Formula  Symmetry  System  Functional  Remark  Result  measured
K3Mg2CdF9  No. 164  -  r2SCAN  -  formation energy referenced to the Pm-3m phases of KMgF3 and KCdF3 0.666 meV atom⁻¹  -
Hf2ZrC3  Immm  (001) surface, 14.7 Å film  PBE  -  DOS near E_F (about ±0.2 eV) 0.296 states/eV per atom  -
zincblende Si0.5Ge0.5  -  -  PBE0@PBE  -  computed E_g 1.7 eV  Si0.5Ge0.5 (alloy, amorphous): optical gap 1.45 eV (film, hydrogenated a-Si,Ge:H, about 50 at.% Ge, glow discharge, Tauc plot)
Mo2Co  No. 140  -  PBEsol  -  single-crystal elastic constant C33 469.1 GPa; single-crystal elastic constant C44 133.2 GPa  -
ordered Ga0.5Al0.5P0.5Sb0.5  No. 156  -  PET-MAD-S 1.6 (machine-learned potential)  -  average volume per atom 25 A^3/atom  -
Li3As  No. 225  -  HSE03  -  computed min. direct gap 2.905 eV  -
beta-RuP4  -  Si-on-P substitution (Si_P) (site 5 of 6), 4.17% Si  r2SCAN  doubtful: the k-points may have missed a band edge, or a crossing of bands  computed largest energy gap near the Fermi level 1.302 eV  undoped RuP4 (h, triclinic, P-1): band gap 0.64 eV (powder, 400 to 550 K, thermal gap, twice the resistivity activation energy, resistivity vs temperature)
Ti2Nb2CN3  No. 139  -  LDA  -  DOS near E_F (about ±0.4 eV) 0.425 states/eV per atom  -